First-principles data

WC predicts that VCu3S3Se (space group R3m, rhombohedral) (under uniaxial strain of +1.5% in the [11-20] direction) has an atomic volume of 20 Å^3/atom.
optB88-vdW gives Bi6Ag3PtNi2 (space group R-3, rhombohedral) (ε_biax = +1% in the (0001) plane, all other strains zero) an average DOS within approximately ±0.4 eV of the Fermi level of 0.417 states/eV per atom.
DFT (r2SCAN) predicts that Pd3CaGe (space group P4mm, tetragonal) has an electrical resistivity at 300 K of 10 μΩ·cm.
DFT-PBEsol predicts that Al6InN7 (space group R3m, rhombohedral) (under uniaxial strain of -0.5% in the [0001] direction) has an atomic volume of 11 Å^3/atom.
HISS predicts that La2NbAsO8 (space group I-4m2) has a bulk modulus K of 120 GPa.
WC predicts that SnInNi (space group I4/mmm, tetragonal) (at the lattice parameters of NiAuSn) has an average DOS within approximately ±0.2 eV of the Fermi level of 0.358 states/eV per atom.
hybrid DFT (HSE06) predicts that GaPt2Mg (space group I4/mmm, tetragonal) (remark: doubtful: it includes the strain energy of another functional's geometry) has a heat of formation of -0.9 eV per atom.
MEAM (force field) predicts that L12 Pt3V (+2% strain along the [111] axis, no transverse cell relaxation) has a strain energy per atom of 6.991 meV per atom and a uniaxial stress σ (positive in tension) of 7.498 GPa.
SCAN predicts that AuNbZr2 (space group P4/mmm, tetragonal) has an average DOS within approximately ±0.2 eV of the Fermi level of 1.000 states/eV per atom and a mean carrier speed at the Fermi energy of 3.918 10⁵ m/s.
SevenNet-0 (machine-learned potential) gives Ta3W2 (space group C2/m, monoclinic) a polycrystalline shear modulus in the Voigt-Reuss-Hill approximation of 39.24 GPa, a Young's modulus E in the Hill approximation of 111.6 GPa, a polycrystalline Poisson's ratio ν (Hill average) of 0.422, a polycrystalline longitudinal elastic wave velocity v_l of 4.089 km s⁻¹, a speed of sound (shear waves, polycrystal) of 1.502 km s⁻¹ and an elastic Debye temperature θ_D of 196.0 K. When Ta0.60W0.40 (alloy, A2 (bcc), Im-3m) is measured, the Debye temperature is 291 K (calorimetric, low-temperature limit). When Ta0.6W0.4 (alloy, Im-3m) is measured, the Young's modulus is 290 GPa (polycrystal, powder metallurgy, read from smoothed curve).
DFT (r2SCAN) gives ZrHfN2O (space group I4mm, tetragonal) a lowest optical phonon frequency at Γ (imaginary shown as negative) of 174.3 1/cm, a directionally averaged lattice thermal conductivity κ_L at 300 K of 23.48 W/(m K) and a directionally averaged lattice thermal conductivity at 300 K without isotope scattering of 23.64 W/(m K).
hybrid DFT (HSE06) gives Cd5S3Se2 (space group I-4m2, tetragonal) (under uniaxial strain of +2% in the [001] direction) (remark: without LO-TO splitting) an ω_max(Γ) of 285 1/cm.